DFT results

We ran DD-PBE0 on HSE06 geometries on Sc on Sn's site in rutile SnO2 (space group P42/mnm) (charge 0, spin 1/2, about Cs symmetry, nucleus: Sn with 6 O at 2.05 to 2.07 Å, 4.84 Å from the atom with the most spin, mean of 2 alike) (remark: the isotropic part lacks core polarization) and found that its isotropic ¹¹⁹Sn hyperfine coupling a is 18.2 MHz and its axial ¹¹⁹Sn hyperfine coupling b (A∥ = a + 2b) is -1.00 MHz.